First-principles data

Crystal & Space group & Method & Incompressibility [GPa] \\
\hline
Na4Mn3Sb2O10 & P-1 & r²SCAN+U & 100 \\